Relaxed structures from a DFT study of Ga on Al's site at the Sb core of the 90° Shockley partial in AlSb (F-43m)

They can include metastable forms and reference structures, such as a clean host or a free molecule. Learned potentials proposed many of the starting structures, and made any amorphous part.

The host after the guest has left (288 Al and 288 Sb atoms), relaxed in r2SCAN:
576
Lattice="21.3824 -21.4636 0.0156 23.9224 21.4636 -0.0279 0 0 17.4789" pbc="T T T"
Sb 22.24 -18.332 0.031
Al 24.736 -17.42 0.026
Sb 17.065 -14.753 0.014
Sb 24.629 -14.746 0.013
Al 19.591 -13.854 0.015
Sb 11.957 -11.201 0.008
Sb 19.568 -11.172 0.009
Al 22.095 -10.276 0.006
Sb 22.146 -7.598 0.006
Al 9.382 -6.684 0.01
Al 17.1 -6.709 0.001
Al 24.674 -6.689 0.001
Al 32.149 -6.734 0.004
Sb 32.2 -4.074 -0.001
Sb 9.288 -3.994 0.019
Sb 17.231 -4.028 -0.001
Sb 24.816 -4.014 0.003
Al 4.189 -3.122 0.019
Al 19.804 -3.142 0.003
Sb 20.165 -0.48 -0.002
Sb 41.711 -0.473 0.013
Al 39.204 0.443 -0.006
Sb 23.02 3.117 -0.009
Sb 38.578 3.077 0.014
Sb 15.617 3.254 -0.008
Al 41.095 4.029 0.005
Al 18.121 4.069 -0.008
Sb 25.683 6.712 -0.012
Al 20.704 7.602 -0.008
Sb 20.736 10.265 -0.008
Sb 28.264 10.29 -0.015
Al 23.235 11.182 -0.011
Al 30.799 11.176 -0.02
Sb 23.203 13.857 -0.01
Sb 30.777 13.867 -0.019
Al 25.71 14.76 -0.011
Sb 25.6 17.437 -0.007
Al 20.583 18.309 -0.013
Al 34.727 -3.311 0.054
Sb 3.827 -0.449 0.1
Al 1.275 0.469 0.066
Al 8.65 0.465 0.085
Sb 35.238 -0.685 0.331
Al 15.099 0.665 0.288
Al 12.714 0.669 1.443
Sb 37.801 -0.697 1.938
Sb 13.325 -3.91 2.029
Al 13.265 -6.624 2.12
Al 38.269 -3.322 2.139
Al 26.458 0.467 2.149
Sb 11.924 3.174 2.066
Al 29.382 4.013 2.144
Al 7.054 4.098 2.148
Al 32.044 7.566 2.146
Al 9.467 7.651 2.125
Sb 18.462 -18.338 2.22
Al 20.974 -17.425 2.217
Sb 20.858 -14.751 2.202
Sb 28.357 -14.709 2.173
Al 15.736 -13.909 2.196
Al 23.371 -13.848 2.196
Sb 15.748 -11.201 2.188
Sb 23.346 -11.174 2.19
Sb 30.827 -11.163 2.166
Al 10.695 -10.26 2.195
Al 18.287 -10.294 2.195
Al 25.856 -10.258 2.189
Al 33.342 -10.332 2.177
Sb 33.335 -7.688 2.183
Sb 18.341 -7.603 2.201
Sb 25.903 -7.588 2.187
Sb 10.714 -7.539 2.191
Al 35.858 -6.922 2.196
Al 20.888 -6.712 2.192
Al 28.42 -6.686 2.178
Sb 35.841 -4.3 2.228
Sb 5.499 -3.998 2.21
Sb 21.027 -4.032 2.2
Sb 28.54 -4.014 2.18
Al 8.025 -3.06 2.243
Al 15.966 -3.094 2.163
Al 23.578 -3.118 2.185
Al 31.063 -3.121 2.192
Sb 31.398 -0.453 2.195
Sb 23.896 -0.45 2.188
Al 19.024 0.444 2.204
Al 42.806 0.463 2.229
Sb 34.503 3.047 2.213
Sb 4.599 3.124 2.195
Sb 19.29 3.109 2.177
Sb 26.807 3.134 2.165
Al 37.143 3.871 2.176
Al 21.805 4.02 2.181
Al 14.377 4.151 2.153
Sb 37.122 6.596 2.168
Sb 21.926 6.693 2.177
Sb 29.486 6.702 2.16
Sb 14.443 6.79 2.174
Al 16.967 7.59 2.171
Al 24.441 7.609 2.175
Sb 16.981 10.239 2.163
Sb 24.486 10.289 2.175
Sb 32.084 10.275 2.157
Al 19.479 11.141 2.173
Al 27.006 11.192 2.172
Sb 19.448 13.804 2.169
Sb 26.984 13.876 2.177
Al 21.932 14.735 2.174
Al 29.509 14.779 2.174
Sb 21.819 17.409 2.18
Al 24.302 18.327 2.176
Sb 23.959 21 2.203
Sb 16.509 -0.461 2.258
Al 5.094 0.472 2.275
Sb 7.7 -0.384 2.417
Al 33.95 0.409 2.371
Sb 12.773 -0.414 3.98
Sb 14.512 -7.542 4.34
Al 12.154 -3.026 4.268
Sb 41.45 -0.474 4.334
Al 38.786 0.343 4.302
Al 30.153 0.478 4.345
Sb 15.553 3.121 4.317
Al 10.73 4.13 4.28
Sb 10.713 6.78 4.297
Al 28.233 7.618 4.347
Al 30.827 11.217 4.343
Sb 30.842 13.925 4.347
Al 20.544 18.333 4.349
Sb 22.242 -18.335 4.4
Al 24.738 -17.418 4.39
Sb 17.029 -14.803 4.381
Sb 24.623 -14.748 4.38
Al 19.56 -13.885 4.383
Al 27.121 -13.837 4.372
Sb 11.956 -11.209 4.378
Sb 19.554 -11.201 4.376
Sb 27.09 -11.169 4.37
Al 14.48 -10.259 4.364
Al 22.082 -10.295 4.374
Al 29.595 -10.276 4.355
Sb 22.139 -7.616 4.372
Sb 29.617 -7.615 4.364
Al 32.131 -6.768 4.367
Al 17.075 -6.681 4.382
Al 24.662 -6.697 4.369
Al 9.458 -6.57 4.381
Sb 32.182 -4.108 4.375
Sb 39.489 -4.128 4.362
Sb 17.175 -3.988 4.393
Sb 24.801 -4.023 4.369
Sb 9.486 -3.831 4.389
Al 34.687 -3.282 4.393
Al 4.153 -3.135 4.386
Al 19.769 -3.127 4.38
Al 27.329 -3.107 4.362
Sb 3.773 -0.463 4.403
Sb 20.121 -0.461 4.444
Sb 27.622 -0.437 4.356
Al 15.278 0.444 4.428
Al 1.225 0.46 4.412
Al 22.683 0.45 4.392
Sb 38.483 3.024 4.359
Sb 23.027 3.116 4.365
Sb 30.599 3.134 4.359
Sb 8.236 3.253 4.359
Al 18.064 4 4.357
Al 25.566 4.035 4.354
Al 33.196 3.991 4.371
Al 41.032 3.972 4.364
Sb 18.175 6.667 4.354
Sb 25.696 6.716 4.355
Sb 33.283 6.682 4.358
Al 35.848 7.534 4.356
Al 13.213 7.643 4.358
Al 20.682 7.576 4.361
Sb 20.718 10.247 4.358
Sb 13.208 10.285 4.354
Sb 28.289 10.309 4.351
Al 15.74 11.074 4.356
Al 23.221 11.167 4.36
Sb 15.729 13.709 4.358
Sb 23.185 13.845 4.362
Al 18.193 14.672 4.353
Al 25.691 14.747 4.359
Sb 25.57 17.424 4.364
Sb 35.086 -0.662 4.519
Al 8.81 0.669 4.667
Al 11.186 0.664 5.811
Sb 11.911 3.172 6.447
Sb 15.74 -11.217 6.543
Sb 30.824 -11.177 6.535
Al 28.405 -6.698 6.548
Al 13.262 -6.622 6.543
Sb 35.815 -4.316 6.548
Sb 13.32 -3.906 6.535
Al 33.803 0.372 6.541
Sb 34.441 3.019 6.546
Al 37.087 3.827 6.547
Al 21.794 4.005 6.549
Al 29.35 4.042 6.547
Al 14.405 4.052 6.511
Sb 37.106 6.565 6.541
Sb 14.432 6.713 6.529
Sb 21.922 6.683 6.545
Sb 29.474 6.724 6.544
Al 9.471 7.634 6.496
Al 16.951 7.555 6.539
Al 24.441 7.595 6.544
Al 32.022 7.609 6.54
Sb 16.981 10.205 6.538
Sb 24.484 10.275 6.541
Sb 32.076 10.305 6.538
Al 19.473 11.133 6.541
Al 27.005 11.175 6.539
Sb 19.441 13.8 6.54
Sb 26.977 13.857 6.537
Al 21.921 14.746 6.542
Al 29.501 14.751 6.531
Sb 21.797 17.426 6.541
Al 24.285 18.337 6.544
Sb 18.431 -18.358 6.576
Al 20.952 -17.443 6.576
Sb 20.842 -14.766 6.569
Sb 28.354 -14.709 6.57
Al 15.719 -13.927 6.559
Al 23.359 -13.862 6.565
Sb 23.336 -11.185 6.561
Al 10.695 -10.258 6.56
Al 18.281 -10.31 6.557
Al 25.846 -10.267 6.551
Al 33.334 -10.333 6.552
Sb 33.326 -7.692 6.552
Sb 18.343 -7.62 6.552
Sb 25.889 -7.596 6.555
Sb 10.713 -7.541 6.563
Al 35.851 -6.935 6.552
Al 20.887 -6.723 6.556
Sb 5.479 -4.03 6.554
Sb 21.029 -4.044 6.553
Sb 28.512 -4.026 6.554
Al 38.227 -3.307 6.557
Al 7.999 -3.088 6.557
Al 15.934 -3.063 6.601
Al 23.577 -3.127 6.556
Al 31.029 -3.14 6.552
Sb 37.755 -0.677 6.568
Sb 23.91 -0.46 6.564
Sb 31.273 -0.469 6.551
Al 18.842 0.442 6.627
Al 42.663 0.427 6.563
Al 4.921 0.473 6.598
Al 26.442 0.477 6.555
Sb 4.596 3.138 6.559
Sb 19.267 3.097 6.55
Sb 26.791 3.142 6.55
Al 7.063 4.1 6.57
Sb 23.888 21.008 6.559
Sb 7.423 -0.456 6.663
Sb 16.225 -0.389 6.769
Sb 11.153 -0.442 8.338
Al 11.819 -3.056 8.63
Sb 35.091 -0.666 8.559
Al 10.741 4.117 8.641
Sb 17.028 -14.794 8.747
Sb 24.624 -14.751 8.748
Al 27.11 -13.807 8.741
Sb 11.953 -11.205 8.748
Sb 19.551 -11.193 8.747
Sb 27.086 -11.148 8.738
Al 14.489 -10.29 8.73
Al 22.08 -10.29 8.745
Al 29.597 -10.273 8.72
Sb 14.542 -7.588 8.706
Sb 22.133 -7.61 8.747
Sb 29.619 -7.612 8.73
Al 32.133 -6.762 8.734
Al 9.384 -6.685 8.75
Al 17.098 -6.712 8.74
Al 24.66 -6.699 8.744
Sb 32.186 -4.104 8.728
Sb 39.487 -4.136 8.749
Sb 17.231 -4.031 8.739
Sb 24.794 -4.023 8.748
Al 34.693 -3.287 8.705
Al 4.184 -3.125 8.748
Al 19.804 -3.144 8.747
Al 27.324 -3.106 8.745
Sb 20.166 -0.481 8.747
Sb 38.488 3.027 8.736
Sb 8.294 3.138 8.729
Sb 23.021 3.115 8.739
Sb 30.599 3.135 8.737
Sb 15.62 3.255 8.734
Al 25.561 4.029 8.746
Al 33.195 3.993 8.72
Al 41.034 3.98 8.727
Al 18.126 4.068 8.735
Sb 18.202 6.719 8.732
Sb 25.686 6.708 8.736
Sb 33.281 6.685 8.727
Sb 10.704 6.766 8.68
Al 35.846 7.537 8.724
Al 13.213 7.614 8.712
Al 20.705 7.605 8.729
Al 28.222 7.602 8.741
Sb 13.207 10.262 8.715
Sb 20.733 10.27 8.726
Sb 28.265 10.286 8.732
Al 15.736 11.064 8.721
Al 23.235 11.181 8.724
Al 30.799 11.174 8.735
Sb 15.726 13.701 8.717
Sb 23.198 13.857 8.72
Sb 30.779 13.864 8.726
Al 18.19 14.665 8.728
Al 25.706 14.757 8.722
Sb 25.594 17.435 8.717
Al 20.54 18.329 8.732
Sb 22.24 -18.339 8.755
Al 24.735 -17.424 8.758
Al 19.56 -13.879 8.751
Sb 9.292 -3.996 8.757
Sb 3.807 -0.454 8.818
Sb 41.453 -0.477 8.791
Sb 27.618 -0.436 8.757
Al 38.8 0.348 8.819
Al 22.708 0.449 8.751
Al 1.245 0.458 8.758
Al 8.658 0.464 8.821
Al 30.153 0.478 8.759
Al 15.104 0.665 9.027
Al 12.717 0.669 10.185
Al 33.967 0.41 10.719
Sb 13.325 -3.911 10.769
Sb 11.925 3.173 10.808
Sb 18.464 -18.337 10.928
Al 20.976 -17.424 10.935
Sb 20.859 -14.751 10.931
Sb 28.357 -14.708 10.911
Al 15.738 -13.908 10.935
Al 23.372 -13.848 10.93
Sb 15.748 -11.2 10.925
Sb 23.347 -11.173 10.927
Sb 30.827 -11.163 10.903
Al 10.695 -10.26 10.938
Al 18.288 -10.293 10.935
Al 25.857 -10.257 10.928
Al 33.343 -10.332 10.915
Sb 33.335 -7.687 10.916
Sb 18.342 -7.602 10.94
Sb 25.904 -7.587 10.926
Sb 10.714 -7.539 10.932
Al 35.859 -6.921 10.908
Al 20.888 -6.712 10.935
Al 28.421 -6.685 10.918
Al 13.265 -6.625 10.858
Sb 35.843 -4.299 10.875
Sb 5.5 -3.998 10.941
Sb 21.028 -4.031 10.945
Sb 28.543 -4.013 10.922
Al 15.966 -3.095 10.902
Al 23.579 -3.118 10.941
Al 31.066 -3.119 10.911
Sb 31.41 -0.451 10.902
Al 42.812 0.465 10.888
Sb 34.508 3.049 10.877
Sb 4.599 3.124 10.926
Sb 19.29 3.109 10.922
Sb 26.807 3.135 10.935
Al 37.147 3.873 10.916
Al 21.805 4.02 10.926
Al 7.054 4.098 10.885
Al 14.377 4.151 10.895
Sb 37.124 6.597 10.912
Sb 21.926 6.694 10.916
Sb 29.486 6.703 10.93
Sb 14.443 6.79 10.919
Al 16.967 7.59 10.919
Al 24.441 7.609 10.919
Al 32.044 7.566 10.941
Al 9.467 7.651 10.863
Sb 16.981 10.239 10.92
Sb 24.486 10.289 10.912
Sb 32.084 10.275 10.922
Al 19.48 11.14 10.912
Al 27.006 11.193 10.915
Sb 19.449 13.803 10.912
Sb 26.985 13.876 10.911
Al 21.933 14.735 10.905
Al 29.509 14.779 10.914
Sb 21.82 17.408 10.898
Al 24.304 18.326 10.9
Sb 23.963 21 10.901
Al 38.272 -3.323 10.972
Al 8.026 -3.06 10.977
Sb 16.508 -0.461 11.001
Sb 23.898 -0.449 10.961
Al 19.023 0.444 10.951
Al 5.095 0.472 10.988
Al 26.46 0.467 10.972
Al 29.382 4.013 10.953
Sb 7.701 -0.383 11.148
Sb 37.81 -0.698 11.179
Sb 12.768 -0.414 12.721
Sb 35.246 -0.685 12.765
Al 34.727 -3.311 13.048
Al 12.151 -3.027 13.007
Al 10.729 4.136 13.02
Sb 10.715 6.788 13.037
Sb 22.243 -18.328 13.124
Al 24.74 -17.414 13.123
Sb 17.068 -14.76 13.114
Sb 24.629 -14.743 13.115
Al 19.593 -13.859 13.118
Al 27.127 -13.83 13.11
Sb 11.96 -11.204 13.118
Sb 19.572 -11.179 13.114
Sb 27.1 -11.161 13.108
Al 14.485 -10.253 13.101
Al 22.098 -10.28 13.114
Al 29.605 -10.264 13.093
Sb 22.153 -7.603 13.113
Sb 29.635 -7.601 13.1
Sb 14.513 -7.538 13.079
Al 17.077 -6.677 13.121
Al 24.677 -6.686 13.112
Al 32.149 -6.738 13.097
Al 9.456 -6.568 13.121
Sb 32.199 -4.075 13.106
Sb 39.532 -4.145 13.146
Sb 17.175 -3.985 13.134
Sb 24.825 -4.014 13.114
Sb 9.482 -3.829 13.128
Al 4.159 -3.131 13.116
Al 19.769 -3.125 13.124
Al 27.359 -3.096 13.118
Sb 3.795 -0.458 13.121
Sb 41.721 -0.47 13.108
Sb 27.752 -0.44 13.122
Al 39.211 0.442 13.122
Al 1.256 0.471 13.106
Sb 15.549 3.121 13.058
Sb 23.026 3.119 13.113
Sb 30.668 3.081 13.125
Sb 38.579 3.075 13.082
Sb 8.233 3.259 13.098
Al 33.288 3.88 13.126
Al 18.059 4.001 13.1
Al 25.566 4.038 13.115
Al 41.097 4.024 13.087
Sb 33.323 6.605 13.119
Sb 18.173 6.667 13.1
Sb 25.694 6.721 13.103
Al 35.863 7.541 13.101
Al 20.681 7.573 13.099
Al 28.231 7.623 13.105
Al 13.213 7.655 13.099
Sb 20.721 10.242 13.093
Sb 13.21 10.3 13.096
Sb 28.287 10.314 13.098
Al 15.735 11.113 13.101
Al 23.222 11.168 13.096
Al 30.826 11.22 13.098
Sb 15.724 13.759 13.1
Sb 23.19 13.844 13.092
Sb 30.84 13.929 13.092
Al 18.213 14.663 13.11
Al 25.695 14.75 13.092
Sb 25.578 17.426 13.089
Al 20.59 18.311 13.093
Sb 20.119 -0.46 13.193
Al 15.272 0.444 13.169
Al 30.361 0.394 13.221
Al 22.68 0.453 13.154
Al 8.803 0.673 13.405
Al 11.18 0.666 14.55
Sb 11.907 3.174 15.187
Al 9.477 7.652 15.236
Sb 18.465 -18.331 15.316
Al 20.979 -17.424 15.316
Sb 20.865 -14.748 15.308
Sb 28.36 -14.699 15.309
Al 15.781 -13.869 15.298
Al 23.377 -13.848 15.305
Sb 15.768 -11.173 15.283
Sb 23.351 -11.172 15.3
Sb 30.84 -11.154 15.275
Al 10.694 -10.259 15.3
Al 18.306 -10.282 15.297
Al 25.861 -10.255 15.29
Al 33.349 -10.29 15.292
Sb 18.357 -7.598 15.291
Sb 25.911 -7.584 15.294
Sb 33.353 -7.638 15.292
Sb 10.711 -7.541 15.302
Al 35.867 -6.819 15.292
Al 20.901 -6.709 15.295
Al 28.43 -6.682 15.288
Al 13.26 -6.622 15.283
Sb 35.855 -4.169 15.291
Sb 5.475 -4.021 15.294
Sb 21.042 -4.033 15.292
Sb 28.568 -4.016 15.293
Sb 13.315 -3.906 15.275
Al 38.289 -3.182 15.294
Al 7.996 -3.083 15.296
Al 15.93 -3.064 15.341
Al 23.593 -3.118 15.295
Al 31.075 -3.048 15.292
Sb 23.951 -0.454 15.302
Sb 31.796 -0.494 15.293
Sb 38.1 -0.494 15.296
Al 35.519 0.374 15.289
Al 4.912 0.478 15.338
Al 26.506 0.462 15.292
Al 42.881 0.477 15.304
Sb 34.725 2.985 15.286
Sb 4.59 3.144 15.299
Sb 19.261 3.095 15.29
Sb 26.821 3.135 15.289
Al 21.786 4.009 15.288
Al 29.395 4.019 15.286
Al 37.262 3.951 15.286
Al 7.06 4.107 15.31
Al 14.401 4.056 15.251
Sb 14.43 6.718 15.268
Sb 21.917 6.686 15.285
Sb 29.488 6.707 15.283
Sb 37.181 6.653 15.281
Al 16.945 7.569 15.278
Al 24.433 7.604 15.283
Al 32.046 7.568 15.279
Sb 16.976 10.224 15.277
Sb 24.48 10.283 15.281
Sb 32.085 10.277 15.277
Al 19.48 11.117 15.281
Al 27 11.185 15.279
Sb 19.465 13.775 15.28
Sb 26.974 13.867 15.277
Al 21.942 14.734 15.281
Al 29.498 14.762 15.27
Sb 21.841 17.41 15.281
Al 24.323 18.334 15.284
Sb 24.036 21.016 15.299
Sb 7.416 -0.451 15.402
Al 18.83 0.442 15.366
Sb 16.216 -0.39 15.51
Sb 11.146 -0.441 17.078
Sb 14.543 -7.584 17.446
Sb 39.526 -4.149 17.443
Al 11.815 -3.054 17.37
Al 30.35 0.394 17.359
Sb 30.665 3.081 17.449
Al 33.286 3.881 17.444
Al 10.738 4.122 17.38
Sb 33.321 6.608 17.444
Sb 10.706 6.773 17.419
Al 13.213 7.625 17.45
Al 18.208 14.658 17.449
Al 27.115 -13.8 17.483
Sb 27.094 -11.14 17.479
Al 14.493 -10.285 17.472
Al 29.606 -10.261 17.462
Sb 29.636 -7.599 17.472
Al 27.352 -3.097 17.466
Sb 27.741 -0.439 17.467
Al 22.705 0.451 17.467
Sb 8.291 3.142 17.468
Al 25.56 4.032 17.463
Sb 18.2 6.72 17.465
Al 35.86 7.542 17.459
Al 28.219 7.606 17.462
Sb 13.209 10.277 17.451
Al 15.732 11.102 17.455
Sb 15.721 13.75 17.453
